Simulation summary

crystal  space group  theory  result
BaCuB2O5  C2  HSE06  calculated direct gap E_g^dir 4.27 eV
PSI  P2_12_12_1, orthorhombic  HSE06  calculated direct gap E_g^dir 2.93 eV; calculated E_g^SOC 2.76 eV; calculated direct band gap with SOC 2.77 eV
Rb2NiNp3O12  R-3m, rhombohedral  HSE06  calculated direct gap E_g^dir 2.77 eV
TlMnInBr6  P-31c, trigonal  r2SCAN+U+rVV10  calculated direct gap E_g^dir 2.66 eV; calculated E_g^SOC 2.43 eV
LiCaPdF6  P4_2nm, tetragonal  HSE06  calculated direct gap E_g^dir 2.63 eV
Ba3BiSb  P2_1/c, monoclinic  HSE06  calculated direct gap E_g^dir 0.87 eV; calculated E_g^SOC 0.68 eV; calculated direct band gap with SOC 0.74 eV
SrScInCl6  P-31c  HSE06  calculated direct gap E_g^dir 3.75 eV; calculated E_g^SOC 3.59 eV
Cs3TlU2Se6  C2/m, monoclinic  r2SCAN+rVV10  calculated direct gap E_g^dir 0.43 eV; calculated E_g^SOC 0.31 eV
RbTcO3  P-1  HSE06  calculated direct gap E_g^dir 2.77 eV
C8H24F6N7NiP  P-1, triclinic  r2SCAN+rVV10  calculated direct gap E_g^dir 2.61 eV
RaAt2  Fm-3m, cubic  r2SCAN+rVV10  calculated direct gap E_g^dir 3.38 eV; calculated E_g^SOC 2.50 eV; calculated direct band gap with SOC 2.50 eV
CuRhS2  P2_1/m, monoclinic  HSE06  calculated direct gap E_g^dir 2.02 eV; calculated E_g^SOC 1.60 eV
C14H12ClCuN2O4  C2/c  r2SCAN+rVV10  calculated direct gap E_g^dir 1.05 eV
RbLa2CoO5  P4/mbm, tetragonal  HSE06  calculated direct gap E_g^dir 3.16 eV
HgGe(PO4)2  C2/m, monoclinic  HSE06  calculated direct gap E_g^dir 4.68 eV; calculated E_g^SOC 4.46 eV; calculated direct band gap with SOC 4.69 eV
CHLiO2  C2/c, monoclinic  r2SCAN+rVV10  calculated direct gap E_g^dir 5.56 eV